First-principles data

1. tetragonal Pd$_{9}$ZnAl$_{2}$ in #123: DFT-r2SCAN unscreened free-electron (Drude) plasma energy 5.31 eV, lowest principal unscreened plasma frequency 5.06 eV, plasmonic figure of merit −ε′/ε″ at 633 nm 0.08, solar absorptance at zero transmittance 35 %, T$_{vis}$ of a 10 nm film 17 %, hyperbolic bandwidth 0.00 eV
2. tetragonal V$_{5}$WRu$_{4}$ in #123: DFT-r2SCAN imaginary part of the interband dielectric function at 0.5 eV 75, imaginary part of the interband dielectric function at 0.75 eV 43, imaginary part of the interband dielectric function at 1 eV 41, imaginary part of the interband dielectric function at 1.25 eV 42, imaginary part of the interband dielectric function at 1.5 eV 36, imaginary part of the interband dielectric function at 2 eV 34
3. monoclinic CuGeSiP$_{3}$ in #8: DFT-r2SCAN modulus of rigidity 60.5 GPa, tensile modulus 150 GPa, Poisson ratio 0.24, ρ 3.85 g cm⁻³, bulk modulus −V(∂P/∂V) 97.7 GPa, universal anisotropy 0.52
4. triclinic C$_{10}$H$_{12}$FeN$_{6}$O$_{2}$PdS$_{4}$ in #2: r²SCAN+rVV10 shifted to the HSE06 gap n (λ = 589 nm, E at 3° to c) 0.05, n (λ = 589 nm, E at 53° to a) 0.69, n (λ = 589 nm, E at 33° to b) 1.77
5. orthorhombic Eu$_{3}$Ga$_{5}$ in #63: DFT-r2SCAN spectral position of the reflectivity minimum 700 nm, reflectivity at the dip 49 %
6. tetragonal YAgIn$_{5}$ in #123: DFT-r2SCAN reflectance at a wavelength of 450 nm 66 %, reflectance at a wavelength of 550 nm 69 %, reflectance at a wavelength of 633 nm 71 %, reflectance at a wavelength of 650 nm 71 %
7. tetragonal Rh$_{2}$VIn in #123: DFT-r2SCAN Drude plasma frequency 3.74 eV, rms band velocity at the Fermi level 4.04 ×10⁵ m/s, interconnect figure of merit ρλ 15.2 ×10⁻¹⁶ Ω m², minimum plasma energy ħω_p 2.83 eV, largest intraband plasma frequency 5.09 eV, ρλ product along the best axis 8.80 ×10⁻¹⁶ Ω m²
8. tetragonal Hf$_{3}$Pd in #123: DFT-r2SCAN N(E$_{F}$) including spin-orbit coupling 0.91 per eV per atom
9. rhombohedral La$_{3}$GdHf$_{4}$O$_{14}$ in #166: DFT-r2SCAN average electron effective mass 13.00 m_e
10. orthorhombic NbIrGe in #62: DFT-r2SCAN shortest Ir–Ge distance 2.45 Å, shortest Nb–Ge distance 2.70 Å
11. hexagonal RaMn(CO$_{3}$)F$_{2}$ in #176: r²SCAN+U shifted to the HSE06 gap refractive index in the long-wavelength limit 1.67, ε$_{inf}$ 2.78, refractive index n (λ = 589 nm) 1.68, double refraction at long wavelengths 0.094, birefringence (λ = 589 nm) 0.099, reciprocal dispersive power 66
12. monoclinic K$_{3}$Sr$_{2}$UO$_{6}$ in #12: r²SCAN+U average Bader volume per K atom 19.8 Å³, average Bader volume per Sr atom 17.3 Å³, average Bader volume per U atom 15.8 Å³, average Bader volume per O atom 17.0 Å³
13. tetragonal ZrPt$_{2}$Au in #139: DFT-r2SCAN density of states at the Fermi level 0.30 per eV per atom
14. Ca11GaP9 in Iba2: DFT-r2SCAN energy separation between the two highest valence bands 0.07 eV
15. orthorhombic TiVMo$_{3}$ in #63: DFT-r2SCAN formation enthalpy -0.11 eV per atom
16. rhombohedral Hf$_{2}$CuAl$_{3}$ in #166: DFT-r2SCAN average Hf Bader charge 1.01 e, average Cu Bader charge -1.77 e, average Al Bader charge -0.09 e
17. hexagonal Th$_{7}$Ru$_{3}$ in #186: DFT-r2SCAN (ρλ)_max (worst transport axis) 33.7 ×10⁻¹⁶ Ω m²
18. Ba2TaMoN5 in Cmc21: DFT-r2SCAN modulus of rigidity 36.2 GPa, tensile modulus 95.8 GPa, Poisson ratio 0.32, ρ 6.86 g cm⁻³, bulk modulus −V(∂P/∂V) 89.0 GPa, universal anisotropy 2.2
19. La2O3-type diuranium trinitride: DFT-r2SCAN modulus of rigidity 98.0 GPa, tensile modulus 253 GPa, Poisson ratio 0.29, ρ 12.5 g cm⁻³, bulk modulus −V(∂P/∂V) 195 GPa, universal anisotropy 0.87 [experiment: density 12.45 g/cm³ (β, hexagonal)]
20. Mg2Zn in P-62m: DFT-r2SCAN PDOS(E$_{F}$) of zinc 3d orbitals per eV per atom of Zn 0.003
21. hexagonal Pt$_{2}$InAl in #194: DFT-r2SCAN formation enthalpy -0.79 eV per atom
22. monoclinic Cu$_{2}$PdF$_{8}$ in #12: r²SCAN+U+rVV10 principal component of the electric field gradient at the copper site -20.4 ×10²¹ V/m², (V$_{xx}$ − V$_{yy}$)/V$_{zz}$ at the Cu site 0.83, Cu quadrupolar coupling constant C$_{Q}$ (absolute value) 109 MHz, highest Cu NQR frequency 60.3 MHz
23. triclinic RbMn(SeO$_{4}$)$_{2}$ in #2: DFT-r2SCAN computed smallest direct gap 1.27 eV
24. cubic BaMnGa$_{3}$ in #221: r²SCAN + spin-orbit coupling Mn orbital magnetic moment (spin quantization axis along a) 0.009 Bohr magnetons
25. tetragonal CaCu$_{2}$GaS$_{4}$ in #121: DFT-r2SCAN average Ca Bader charge 1.56 e, average Cu Bader charge 0.61 e, average Ga Bader charge 1.31 e, average S Bader charge -1.02 e
26. Sr2Au4In3Ga in P-4m2: DFT-r2SCAN shortest Au–In distance 2.71 Å, shortest Au–Ga distance 2.72 Å, shortest Sr–In distance 3.58 Å
27. orthorhombic Sr$_{2}$LaGa$_{4}$ in #71: DFT-r2SCAN smallest gallium–gallium separation d$_{min}$ 2.47 Å, shortest Sr–Ga distance 3.28 Å, shortest La–Ga distance 3.39 Å
28. orthorhombic Rb$_{2}$AgBaCl$_{5}$ in #36: r²SCAN+rVV10 m$_{h}$* along a 1.8 m_e, hole mass parallel to the c-axis 9.1 m_e
29. monoclinic P$_{2}$Se in #11: r²SCAN+rVV10 average Bader volume per P atom 17.6 Å³, average Bader volume per Se atom 28.6 Å³
30. tetragonal PmAgCr$_{2}$O$_{8}$ in #119: DFT-r2SCAN (remark: 4f levels left out) hull distance 0.0 meV atom⁻¹, ρ 4.80 g cm⁻³
31. rhombohedral Bi$_{3}$O$_{3}$S in #148: DFT-r2SCAN principal component of the electric field gradient at the bismuth site -37.6 ×10²¹ V/m², (V$_{xx}$ − V$_{yy}$)/V$_{zz}$ at the Bi site 0.66, Bi quadrupolar coupling constant C$_{Q}$ (absolute value) 384 MHz, highest Bi NQR frequency 61.7 MHz, principal component of the electric field gradient at the oxygen site -6.11 ×10²¹ V/m², (V$_{xx}$ − V$_{yy}$)/V$_{zz}$ at the O site 0.41
32. rhombohedral LaRh$_{3}$Si$_{7}$ in #167: DFT-r2SCAN PDOS(E$_{F}$) of lanthanum 5d orbitals per eV per atom of La 0.061, PDOS(E$_{F}$) of lanthanum 4f orbitals per eV per atom of La 0.024, PDOS(E$_{F}$) of rhodium 4d orbitals per eV per atom of Rh 0.085, PDOS(E$_{F}$) of silicon 3p orbitals per eV per atom of Si 0.065